LaPt₂Si₂Zn in P-3m1 was studied in HISS, where its density of states within about 0.2 eV of the Fermi level equals 0.344 states/eV per atom.
Within SCAN, ordered ScSe₀.₅Te₀.₅ in R-3m is found to have a density of states within about 0.2 eV of the Fermi level of 0.557 states/eV per atom and a mean Fermi velocity of 3.334 10⁵ m/s.
Within DFT-PBEsol, Co₃LaPd₂ in Cmmm is found to have a density of states within about 0.2 eV of the Fermi level of 1.001 states/eV per atom, a spin polarisation near the Fermi level of -64.59 % and a largest spin moment on one atom of 1.581 μB.
Cr2Co in Fd-3m (-1.5% biaxial strain in the (111) plane) was studied in r²SCAN+rVV10 (remark: doubtful: the average over energy may be far from the value at the Fermi level itself, and can even change the other way), where its density of states within about 0.2 eV of the Fermi level equals 0.906 states/eV per atom.
Within DFT-PBEsol, AlMoZn₂ in P4/mmm is found to have a density of states within about 0.2 eV of the Fermi level of 0.653 states/eV per atom and a mean Fermi velocity of 3.355 10⁵ m/s.
Zn2Pb2Bi3As in C2 was studied in hybrid DFT (HSE06), where its density of states within about 0.2 eV of the Fermi level equals 0.083 states/eV per atom, its shear modulus (Hill average) equals 17.62 GPa, its Young's modulus (Hill average) equals 45.98 GPa, its Poisson's ratio (Hill average) equals 0.305, its longitudinal speed of sound in a polycrystal equals 2.852 km/s and its transverse speed of sound in a polycrystal equals 1.512 km/s.
Within DFT (LDA), RhHf in Pm-3m is found to have a density of states within about 0.2 eV of the Fermi level of 0.909 states/eV per atom and a mean Fermi velocity of 5.571 10⁵ m/s.
B2 NiMn in Pm-3m (+4.5% uniaxial strain along [001]) was studied in DFT-PBEsol, where its density of states within about 0.2 eV of the Fermi level equals 0.710 states/eV per atom, its mean Fermi velocity equals 3.469 10⁵ m/s, its spin polarisation near the Fermi level equals -57.06 %, its largest spin moment on one atom equals 3.442 μB, its energy relative to the unstrained cell equals 1.649 meV/atom and its uniaxial stress, positive in tension equals 0.807 GPa.